Computed values

Q: What does vdW-DF-C09 give for Inᵢ⁰ in tetragonal Au14 In1 Zn1 (P4/mmm, #123) (32-atom cell, from the pure elements) (remark: doubtful: it includes the strain energy of another functional's geometry)?
A: The E_form is 3.0 eV.

Q: What does r2SCAN+D3(BJ)-ATM give for V_Cu⁰ (next to 4 Cu, 4 Mg and 4 Pd) in orthorhombic Cu3 Mg2 Pd3 (Pmmm, #47) (32-atom cell, from the pure elements)?
A: The E_form is 1.0 eV.

Q: What does PET-MAD-S 1.6 (machine-learned potential) give for V_Se⁰ in trigonal ordered Cs₀.₅Rb₀.₅Te₀.₅Se₀.₅ (P3m1, #156) (36-atom cell, from the pure elements)?
A: The E_form is 1.1 eV.

Task: estimate the r²SCAN result for V_Sn⁰ (site 4 of 4) in trigonal ordered Si₀.₅Sn₀.₅ (P3m1, #156) (32-atom cell, Sn-rich) (remark: doubtful).
Answer: E_form 3.3 eV

Task: estimate the GGA-PBEsol result for a neutral Ge vacancy in CaCo2SiGe (I4mm) (25-atom cell, from the pure elements).
Answer: E_form 3.5 eV

Q: What does r²SCAN give for Oᵢ⁰ in monoclinic Ba1 Nb1 O8 P2 (C2/m, #12) (36-atom cell, from the pure elements)?
A: The E_form is -3.1 eV.

Q: What does rVV10 give for a neutral O vacancy (site 1 of 4) in RuPb3O6 (Cmc21) (40-atom cell, from the pure elements) (remark: doubtful)?
A: The E_form is 1.9 eV.

Task: estimate the HSE result for Cᵢ⁰ in triclinic Cu2 Sc1 Zn10 (P1̄, #2) (26-atom cell, from the pure elements) (remark: doubtful: it includes the strain energy of another functional's geometry).
Answer: E_form 2.2 eV

Q: What does PET-MAD-S 1.6 (machine-learned potential) give for Y_Pt⁰ in cubic Mg1 Pt2 Y1 (Fm3̄m, #225) (32-atom cell, from the pure elements)?
A: The E_form is 2.1 eV.

Task: estimate the r²SCAN result for a neutral O vacancy (site 3 of 8) in SrCa3Sn4O12 (Pm) (40-atom cell, from the pure elements).
Answer: E_form 4.8 eV

Task: estimate the HSE result for a neutral Ti-on-Ta antisite in Ti6Ta2Mo (P-3) (27-atom cell, from the pure elements) (remark: doubtful: it includes the strain energy of another functional's geometry).
Answer: E_form -0.1 eV

Task: estimate the SOGGA11 result for a neutral O vacancy (3-fold site) in BaCu2O3 (Cmmm) (36-atom cell, from the pure elements) (remark: doubtful: it includes the strain energy of another functional's geometry).
Answer: E_form 1.1 eV

Task: estimate the PBEsol+D3 result for a neutral P-on-Al antisite (next to 4 P) in Ga2Al2P3As (P3m1) (32-atom cell, from the pure elements) (remark: doubtful: it includes the strain energy of another functional's geometry).
Answer: E_form 2.5 eV

Q: What does r²SCAN give for V_Ru⁰ in cubic Co1 Ru1 Ta1 Zn1 (F4̄3m, #216) (32-atom cell, from the pure elements)?
A: The E_form is 2.0 eV.

Task: estimate the HSE result for V_O⁰ in monoclinic Br2 Fe1 H4 O2 (C2/m, #12) (36-atom cell, from the pure elements).
Answer: E_form 3.2 eV

Task: estimate the PET-OMat-S+D3(BJ) (machine-learned potential) result for V_Rb⁰ in monoclinic Al1 Rb1 S2 (C2, #5) (32-atom cell, from the pure elements).
Answer: E_form 3.1 eV

Task: estimate the LAK result for a neutral Zr-on-Sb antisite in ZrPd9Sb2 (P4/mmm) (24-atom cell, from the pure elements) (remark: doubtful: it includes the strain energy of another functional's geometry).
Answer: E_form -1.6 eV

Task: estimate the r2SCAN+SOC result for a neutral Pd-on-Ga antisite (6-fold site) in ScPdGa4 (P21/m) (24-atom cell, from the pure elements) (remark: doubtful: it includes the strain energy of another functional's geometry).
Answer: E_form -1.0 eV

Task: estimate the GGA-PBEsol result for a neutral As-on-Ag antisite in CaAgAsO4 (Cmcm) (28-atom cell, from the pure elements).
Answer: E_form 2.0 eV

Q: What does GGA-PBEsol give for V_Ca⁰ in monoclinic Ba2 Ca1 Sn1 Te4 (P2/m, #10) (32-atom cell, from the pure elements)?
A: The E_form is 5.4 eV.

Task: estimate the r²SCAN result for V_Cu⁰ in tetragonal Ag1 Al3 Cu1 (I4mm, #107) (45-atom cell, from the pure elements).
Answer: E_form 0.7 eV

Task: estimate the r2SCAN-L result for V_Pd⁰ (next to 8 Pd, 2 Ta and 2 Te) in tetragonal Pd6 Ta1 Te1 (P4/mmm, #123) (32-atom cell, from the pure elements) (remark: doubtful: it includes the strain energy of another functional's geometry).
Answer: E_form 1.2 eV

Q: What does r2SCAN+rVV10 give for V_Al⁰ in cubic Al1 B3 N4 (P4̄3m, #215) (64-atom cell, from the pure elements) (remark: doubtful: it includes the strain energy of another functional's geometry)?
A: The E_form is 6.6 eV.

Task: estimate the SevenNet-0 (machine-learned potential) result for a neutral Co vacancy in ZrRuCo2B (P4/mmm) (30-atom cell, from the pure elements).
Answer: E_form 1.0 eV